- monoclinic AlInTe3 (010) surface in P21/c, film 16.2 angstroms in thickness: GGA-PBEsol valence band maximum below the vacuum level 5.41 eV
- cubic calcium nitride hydride (001) surface in Fd-3m, film 12.5 angstroms in thickness: r2SCAN+D3(BJ) valence band maximum below the vacuum level 3.06 eV
- trigonal CsTeTl (11-20) surface in P3m1, film 14.9 angstroms in thickness: GGA-PBEsol valence band maximum below the vacuum level 2.88 eV
- Hf2S7Se3Zr3, substitutional vanadium impurity at the Hf site (next to 2 S and 4 Se) in a sheet, substituted fraction x = 1/4: TASK valence band maximum below the vacuum level 6.29 eV
- tetragonal As2BaCrCu (100) surface in I-4m2, film 4.1 angstroms in thickness: HSE valence band maximum below the vacuum level 4.61 eV
- tetragonal S4TeZn5 (100) surface in I-4, film 13.0 angstroms in thickness: r2SCAN+D3(BJ) valence band maximum below the vacuum level 5.88 eV
- AgBSe2, slab cut parallel to the (110) plane, thickness ≈ 8 Å, indices referred to the ordered cell, Te substituted for the outermost Se: GGA-PBEsol valence band maximum below the vacuum level 5.14 eV
- monoclinic RhSbSe4 in C2/m, ultrathin sheet, 3 monolayers: rVV10 valence band maximum below the vacuum level 5.51 eV
- rhombohedral potassium hydrosulfide (11-20) surface in R3m, film 4.9 angstroms in thickness: GGA-PBEsol valence band maximum below the vacuum level 5.05 eV
- MoSeTe, substitutional Bi impurity at the Te site in a sheet, substituted fraction x = 1/12: r²SCAN valence band maximum below the vacuum level 5.05 eV
- monoclinic O4TiW (001) surface in P21, film 5.1 angstroms in thickness: HISS+SOC valence band maximum below the vacuum level 7.42 eV
- In2Al3P2As3 in Imm2, (100) surface, 6.1 Å film: r²SCAN valence band maximum below the vacuum level 5.30 eV
- monoclinic MgSSe3Zn3 (010) surface in Cm, film 8.0 angstroms in thickness: DFT-LDA valence band maximum below the vacuum level 6.24 eV
- HI2La, neutral H-site vacancy in a sheet, supercell size: 64 atoms: HSEsol valence band maximum below the vacuum level 4.54 eV
- orthorhombic BaCl4Zn (001) surface in Pbcn, film 10.2 angstroms in thickness: r²SCAN valence band maximum below the vacuum level 8.06 eV
- Ga2SeS in R3m, sheet, 2 layers: r2SCAN+D3(BJ) (remark: doubtful) valence band maximum below the vacuum level 5.72 eV